Simulation summary

At the r2SCAN level, Ta5Mn (P4/mmm) shows a volume of 16.8 Å³ per atom.

According to HSE06, TiGe2 (I4/mmm) (remark: without LO-TO splitting) has a highest zone-center phonon frequency of 196 cm⁻¹.

According to r2SCAN+SOC, Mg3Cu2Tl (P4/mmm) has a formation energy of -0.05 eV per atom.

At the PET-OMat-S (machine-learned potential) level, Zn4Al (Cmmm) (remark: without LO-TO splitting) shows a highest zone-center phonon frequency of 284 cm⁻¹.

At the HSE06 level, Cs2RbKI4 (Cmmm) shows a theoretical band gap of 4.71 eV.

According to OFR2, ZrNbCN (P21/m) has a density of states within about 0.2 eV of the Fermi level of 0.331 states/eV per atom.

According to HSE06, Ta2Li (P2_1/m) (under 5 GPa) has a theoretical band gap of 0.00 eV.

At the DSH level, HfSe2I2 (C2/m) shows a theoretical smallest direct gap of 2.645 eV.

At the PET-OMat-S (machine-learned potential) level, TaNbAl (I4mm) shows a lowest optical phonon at the zone centre (negative if imaginary) of 175.7 cm⁻¹.

According to SevenNet-l3i5+D3(BJ) (machine-learned potential), RbKNaTiOF5 (Imm2) has an elastic Debye temperature of 363.6 K.

At the r2SCAN level, Ag2CdSiTe4 (I-42m) (on the lattice of Ag2CdGeTe4) (remark: without LO-TO splitting) shows a highest zone-center phonon frequency of 338 cm⁻¹.

At the HSE06 level, ZrTaSi (P-62m) (constrained to the ZrMoSi lattice) shows a theoretical band gap of 0.00 eV.

At the r2SCAN level, Cs2HfCl4Br2 (C2/m) (+3% (100) biaxial strain) (remark: without LO-TO splitting) shows a highest zone-center phonon frequency of 304 cm⁻¹.

According to r2SCAN, Nb3Mo5 (P4mm) (remark: doubtful) has a density of states within about 0.2 eV of the Fermi level of 0.509 states/eV per atom.

At the HSE06+D3(BJ) level, V3Se2 (I4/mmm) shows a lowest optical phonon at the zone centre (negative if imaginary) of 69.45 cm⁻¹.

At the PET-MAD-S 1.6 (machine-learned potential) level, MgCdZn3Se5 (R3m) shows a shear modulus (Hill average) of 22.76 GPa, a Young's modulus (Hill average) of 59.91 GPa, an elastic constant C11 of 88.77 GPa, an elastic constant C12 of 37.02 GPa, an elastic constant C13 of 33.40 GPa and an elastic constant C33 of 104.2 GPa.

At the r2SCAN level, TaCuSi2 (P4/nmm) (constrained to the HfCuSi2 lattice) shows a lowest optical phonon at the zone centre (negative if imaginary) of 91.47 cm⁻¹.

According to r2SCAN+D3(BJ), ZrTiSe4 (P2/m) (remark: without LO-TO splitting) has a highest zone-center phonon frequency of 289 cm⁻¹.

According to rVV10+SOC, L12 CrPd3 (remark: not the ground state) has a net magnetic moment of 0.68 μB per atom.

According to r2SCAN, HgBe3Te4 (Amm2) (remark: without LO-TO splitting) has a highest zone-center phonon frequency of 476 cm⁻¹.

At the MACE-MPA-0 (machine-learned potential) level, SrLa2AlO (P4/mmm) shows a bulk modulus of 58 GPa.

At the r2SCAN+SOC level, Cu2Ag (Cmcm) shows a theoretical band gap of 0.00 eV.

According to SOGGA, In5As4Sb (I-4m2) has a theoretical band gap of 0.00 eV.

According to r2SCAN, YZn2Si2 (C2/m) has a formation energy of -0.37 eV per atom.